First-principles data

According to DFT (r2SCAN), an O atom (bonded to 2 In and 1 Ga; 3.92 Å from the defect) at an O vacancy holding one H (charge +1; as H on metal; the missing O was bonded to 2 In, 1 Ga and 1 Zn; nearest metals In at 2.0 Å, Zn at 2.2 Å, In at 2.8 Å, Ga at 3.3 Å and Ga at 3.5 Å) in InGaZnO<sub>4</sub> (amorphous, quench rate = 270 K/ps) (remark: such values missed their lab check; a learned potential made the glass; includes a lasting rearrangement of the glass) has a quadrupole coupling C_Q of ¹⁷O of 4.28 MHz and a field-gradient asymmetry η of 0.58.